DFT results

At the r2SCAN with semicore states level, an O atom (bonded to 2 In and 2 Zn at 1.91 to 2.31 Å) in amorphous InGaZnO₄ generated with a cooling rate of 270 K/ps (undefected host, quenched structure no. 7) (remark: such values missed their lab check; a learned potential made the glass) shows a ¹⁷O NMR quadrupolar coupling parameter C_Q of -3.33 MHz.